DFT results

We ran r2SCAN meta-GGA on tetragonal SrCdTc2O8 (No. 82) and found that its electron effective mass in the ab plane is 2.1 m_0 and its electron effective mass along c is 0.70 m_0. We ran r²SCAN+rVV10 on monoclinic NdIBr2 (No. 12) and found that its conduction-band effective mass along the [101] axis is 0.66 m_0, its electron effective mass along [010] is 0.73 m_0 and its electron effective mass along a direction 4° from [10−1] is 2.5 m_0. We ran r2SCAN meta-GGA on monoclinic CsTi2(PO3F)2(PO4)F2 (No. 13) and found that its electron effective mass along [010] is 5.0 m_0 and its electron effective mass along c is 5.5 m_0. We ran r2SCAN meta-GGA on monoclinic Y(TeO3)F (No. 11) and found that its electron effective mass along [010] is 1.1 m_0, its electron effective mass along a direction 24° from [101] is 1.2 m_0 and its conduction-band effective mass along the [10−1] axis is 4.5 m_0. When orthorhombic ordered K2.5Na0.5OCl (No. 38) is calculated with r²SCAN+rVV10, the electron effective mass along [010] is 0.43 m_0, the electron mass parallel to the a-axis is 0.44 m_0 and the electron effective mass along c is 0.45 m_0. When trigonal Tm2CBrCl (No. 156) is calculated with r²SCAN+rVV10, the electron effective mass in the ab plane is 0.35 m_0 and the electron effective mass along c is 2.2 m_0. We ran r2SCAN meta-GGA on Na3Sb3O6(AsO4)2 (P21/c) and found that its electron effective mass along [010] is 0.35 m_0, its conduction-band effective mass at 3° from the c axis is 0.36 m_0 and its effective mass of electrons at an angle of 3° to the normal of the (100) plane is 0.37 m_0. When orthorhombic KEr2CuSe4 (No. 63) is calculated with r2SCAN meta-GGA, the electron mass parallel to the a-axis is 0.27 m_0, the electron effective mass along [010] is 1.1 m_0 and the electron effective mass along c is 2.8 m_0. We ran r2SCAN meta-GGA on rhombohedral Rb2NaRh3F12 (No. 166) and found that its electron effective mass in the ab plane is 3.2 m_0. When tetragonal MnOF (No. 92) is calculated with r²SCAN+U, the electron effective mass in the ab plane is 1.4 m_0 and the electron effective mass along c is 1.4 m_0. When monoclinic C10H13N3O7 (No. 4) is calculated with r²SCAN+rVV10, the electron mass parallel to the a-axis is 7.5 m_0 and the electron effective mass along [010] is 16 m_0. When tetragonal AgInBr4 (No. 112) is calculated with r²SCAN+rVV10, the electron effective mass in the ab plane is 0.41 m_0 and the electron effective mass along c is 0.44 m_0.